First-principles data

Crystal & System & Theory & Remark & Upper bound on log10(k∞/s⁻¹) at 200 °C & Upper bound on log10(k∞/s⁻¹) at 300 °C & Upper bound on log10(k∞/s⁻¹) at 400 °C \\
\hline
gas-phase reaction HfCpF3 → HfCpF2 + F & - & a collision-limit estimate on PBE0-D3(BJ) & not checked against measurements & -51.2 & -39.1 & -30.6 \\
the gas-phase reaction SiF3(NHEt) → SiF3 + NHEt & - & a collision-limit estimate on CCSD(T)//PBE0-D3(BJ) & not checked against measurements & -33.2 & -24.0 & -17.6 \\
gas-phase reaction Ag(hfac)(CO) → Ag(hfac) + CO & hfac: hexafluoroacetylacetonato & a collision-limit estimate on CCSD(T)//PBE0-D3(BJ) & not checked against measurements & 7.0 & 8.8 & 10.1 \\
the gas-phase reaction W(PF3)6 → W(PF3)5 + PF3 & - & a collision-limit estimate on PBE0-D3(BJ) & not checked against measurements & -2.9 & 1.3 & 4.2 \\
gas-phase reaction HfCl(NH2)3 → Hf(NH2)3 + Cl & - & a collision-limit estimate on ωB97M(2)//PBE0-D3(BJ) & not checked against measurements & -41.7 & -31.5 & -24.4 \\
gas-phase reaction GeCl3(NSi2H6) → GeCl3 + NSi2H6 & NSi2H6: disilylamido & a collision-limit estimate on PBE0-D3(BJ) & not checked against measurements & -19.4 & -12.5 & -7.7 \\
gas-phase reaction Si(NMe2)3(dmp) → Si(NMe2)3 + dmp & dmp: 3-dimethylaminopropyl & a collision-limit estimate on PBE0-D3(BJ) & not checked against measurements & -17.4 & -10.5 & -5.6 \\
gas-phase reaction InH3(NH3) → InH3 + NH3 & - & a collision-limit estimate on ωB97M-V//PBE0-D3(BJ) & not checked against measurements & 8.4 & 9.7 & 10.6 \\
gas-phase reaction SnCl3Br → SnCl2Br + Cl & - & a collision-limit estimate on r2SCAN-D4//PBE0-D3(BJ) & not checked against measurements & -19.6 & -13.1 & -8.6 \\
gas-phase reaction SnH2 → SnH + H & - & a collision-limit estimate on CCSD(T)//PBE0-D3(BJ) & not checked against measurements; spin-orbit coupling is treated only roughly & -12.1 & -7.3 & -3.8 \\
gas-phase reaction Se(iPr)Cl → SeCl + iPr & - & a collision-limit estimate on ωB97M-V//PBE0-D3(BJ) & not checked against measurements & -8.3 & -3.6 & -0.2 \\
gas-phase reaction Sn(iPr)4 → Sn(iPr)3 + iPr & - & a collision-limit estimate on PBE0-D3(BJ) & not checked against measurements & -5.9 & -1.3 & 2.0 \\
gas-phase reaction Ti(GeH3)(NMe2)3 → Ti(NMe2)3 + GeH3 & - & a collision-limit estimate on r2SCAN-D4//PBE0-D3(BJ) & not checked against measurements & -8.7 & -4.0 & -0.7 \\
gas-phase reaction ZrCl4(OH2) → ZrCl4 + H2O & - & a collision-limit estimate on PBE0-D3(BJ) & not checked against measurements & 9.9 & 10.9 & 11.6 \\
gas-phase reaction WO2Et2 → WO2Et + Et & - & a collision-limit estimate on PBE0-D3(BJ) & not checked against measurements & -13.9 & -8.1 & -4.0 \\
gas-phase reaction Ti(CF3)(OMe)3 → Ti(OMe)3 + CF3 & - & a collision-limit estimate on ωB97M(2)//PBE0-D3(BJ) & not checked against measurements & -7.7 & -2.7 & 0.8 \\
gas-phase reaction NbOI3 → NbOI2 + I & - & a collision-limit estimate on PBE0-D3(BJ) & not checked against measurements & -14.9 & -9.2 & -5.3 \\
gas-phase reaction ScCp2(NiPr2) → ScCp2 + NiPr2 & - & a collision-limit estimate on ωB97M(2)//PBE0-D3(BJ) & not checked against measurements & -13.0 & -7.1 & -2.9 \\
the gas-phase reaction TaCl4Br → TaCl3Br + Cl & - & a collision-limit estimate on r2SCAN-D4//PBE0-D3(BJ) & not checked against measurements & -22.3 & -15.4 & -10.5 \\
gas-phase reaction Ti(OtBu)4 → Ti(OtBu)3 + OtBu & - & a collision-limit estimate on ωB97M(2)//PBE0-D3(BJ) & not checked against measurements & -23.7 & -15.6 & -9.9 \\
gas-phase reaction SnH3(NiPr2) → SnH3 + NiPr2 & - & a collision-limit estimate on r2SCAN-D4//PBE0-D3(BJ) & not checked against measurements & -4.8 & -0.7 & 2.2 \\
gas-phase reaction BiCl2(NCO) → BiCl2 + NCO & - & a collision-limit estimate on ωB97M-V//PBE0-D3(BJ) & not checked against measurements & -12.7 & -7.3 & -3.5 \\
gas-phase reaction [LaH3]2 → 2 LaH3 & - & a collision-limit estimate on ωB97M-V//PBE0-D3(BJ) & not checked against measurements & -13.2 & -7.6 & -3.7 \\
gas-phase reaction Mo(OH)5 → Mo(OH)4 + OH & - & a collision-limit estimate on ωB97M(2)//PBE0-D3(BJ) & not checked against measurements & -21.0 & -14.0 & -9.2 \\